Computed values

MS-B86bl predicts that tetragonal PdPtAgGa (No. 139) has a calculated band gap of 0.00 eV.
DFT-PBEsol predicts that tetragonal SnGe4C (No. 119) (-0.75% biaxial strain in the (001) plane) has a calculated band gap of 0.00 eV.
DFT-PBEsol predicts that MoRhAl (I4mm) has a ρ_calc of 8.902 g/cm^3, a mean distance to the closest neighbouring atom of 2.601 Å, a lattice parameter a of 2.835 Å, a cell parameter along the c axis of 10.48 Å and an average distance from the Al site to its 12 nearest neighbors of 2.705 Å.
PBEsol on HSE06 bands + SOC gives cubic Li3Sb (+3% biaxial strain in the (001) plane) (remark: doubtful: the differences between the cells may be largely numerical noise or rounding) a hole mobility at 300 K averaged over x, y and z of 101.8 cm² V⁻¹ s⁻¹, a mean mobility of holes parallel to the strained plane at 300 K of 103.1 cm² V⁻¹ s⁻¹ and a mobility of holes along the normal to the strained plane at T = 300 K of 99.15 cm² V⁻¹ s⁻¹.
evGW0@r²SCAN gives tetragonal Zn3SSe2 (No. 119) (+1.6% biaxial strain in the (001) plane) a calculated band gap of 2.87 eV.
MACE-MPA-0 (machine-learned potential) predicts that tetragonal TiPtAg (No. 129) has a Voigt–Reuss–Hill shear modulus of 49.70 GPa, a Young's modulus (Voigt–Reuss–Hill average) of 133.7 GPa, a C11 of 183.8 GPa, a C12 of 160.7 GPa, a C13 of 99.93 GPa and a C33 of 205.3 GPa.
DFT (r2SCAN) predicts that orthorhombic Rb2TlNO4 (No. 44) has a ΔHf of -0.85 eV atom⁻¹.
DFT (r2SCAN) predicts that tetragonal CaMg3La2 (No. 123) has an electronic DOS in a window of about ±0.4 eV centered on the Fermi energy of 0.903 states/eV per atom and a frequency of the highest optical mode at Γ in the computed cell of 204.7 cm⁻¹.
DFT (r2SCAN) predicts that orthorhombic Sc2GaN3 (No. 59) (on the lattice of Sc2AlN3) has a calculated minimum direct band gap of 1.126 eV.
PET-OMat-S+D3(BJ) (machine-learned potential) predicts that tetragonal ordered Sr0.5Ca0.5O (No. 141) has a minimum optical phonon frequency ω_min at the Γ point (imaginary modes negative) of 139.4 cm⁻¹, a directionally averaged lattice thermal conductivity κL at 300 K of 6.875 W/(m K), a κ_lat ⊥ c at 300 K of 6.745 W/(m K), a lattice thermal conductivity κL along c at 300 K of 7.135 W/(m K) and an orientation-averaged phonon thermal conductivity at 300 K for isotopically pure material of 6.894 W/(m K).
DFT (r2SCAN) gives Ga2AlPSb2 (Imm2) a longitudinal sound speed in the polycrystalline material of 4.942 km/s, a S-wave velocity of the polycrystalline material of 2.869 km/s and a Debye temperature ΘD from the average sound velocity of 320.3 K.
DFT (LDA) gives WAl (P-1) an electronic DOS in a window of about ±0.4 eV centered on the Fermi energy of 0.502 states/eV per atom.
Stillinger-Weber (force field) gives Zn2STe (P-4m2) (+0.8% uniaxial strain along [001]) an E_strain of 0.301 meV atom⁻¹ and an axial stress under uniaxial loading (tensile positive) of 0.480 GPa.
PET-MAD-S 1.6 (machine-learned potential) predicts that Cd5S4Te (R3m) (remark: without LO-TO splitting) has a highest-frequency Γ mode without LO–TO splitting of 294 cm⁻¹.
GW (G0W0@r²SCAN) predicts that K2Na2SnO4 (C2/m) (on the lattice of K2Na2PbO4) has a calculated band gap of 2.75 eV.
hybrid DFT (HSE06) gives Ti4BN3 (R-3m) a calculated band gap of 0.00 eV.